First-principles data

Calculations on a film of Au (100) [Fm-3m] on 4H SiC (10-10) with r2SCAN+rVV10 with HSE06 band edges (remark: this method failed a lab check: a barrier's change between two metals on one substrate) yield a Schottky barrier to the conduction band of 1.86 eV and a Schottky barrier to the valence band of 1.28 eV.
With r2SCAN+rVV10 with HSE06 band edges, we obtain for PtTeSe on WSi2N4 an electron barrier from the bottom layer into the top layer of -1.51 eV.
With r2SCAN+rVV10, we obtain for Al (111) [Fm-3m]/ZrSi2 (021) [Cmcm] a work of interfacial separation of 2.01 J/m^2, a shortest nearest-neighbour distance across the interface of 2.42 angstrom and a contact potential difference (CPD) of -0.801 eV.
Calculations on ZrC (100) [Fm-3m]/YSi2 (103) [I41/amd] with r2SCAN+rVV10 yield a work of interfacial separation of 1.91 J/m^2, a shortest nearest-neighbour distance across the interface of 1.85 angstrom and a contact potential difference (CPD) of -0.185 eV.